Calculated properties

Within r2SCAN, an In atom (bonded to 5 O; 3.95 Å from the defect) at an O vacancy (charge +2; the missing O was bonded to 2 In and 2 Zn; nearest metals Zn at 2.3 Å, In at 2.5 Å, Zn at 3.1 Å, Ga at 3.3 Å and In at 3.3 Å) in amorphous InGaZnO4 of low density (5.24 g/cm³) (remark: such values missed their lab check, which had only other elements; a learned potential made the glass; the sign means little, as η is near 1) is found to have a nuclear quadrupole interaction constant C_Q(¹¹⁵In) of 222 MHz and a quadrupole asymmetry parameter η of 0.97.